Compound	Case	Functional	Remark	¹H principal hyperfine coupling constant (smallest in magnitude) [MHz]	¹H principal hyperfine coupling constant (intermediate in magnitude) [MHz]	Largest-magnitude principal value of the ¹H hyperfine tensor [MHz]
cubic yttrium sesquioxide	H(i)-H(i) associate, charge -1, spin 1/2, about C3 symmetry, nucleus: H with 4 Y at 2.31 Å and 6 O at 2.54 to 2.59 Å, part of the defect, 4.17 Å from the atom with the most spin	DFT-HSE06	this charge is never the stable one	-0.32	-0.32	2.26